First-principles data

thermal ALD of Ru on Ru(0001) from Ru(C2H5)Cp(CO)2, then O3, doses: 10 Pa for 2 s then 100 Pa for 10 s, with 5 s purges; a mean-field microkinetic model on RPBE//rev-vdW-DF2 (worse than guessing on published processes) (remark: this model missed its lab check; the model has no sink for the precursor's carbon, so any that stays limits growth; self-limited growth); net growth per cycle of ruthenium at a deposition temperature of 300 °C 0.60 atoms/nm²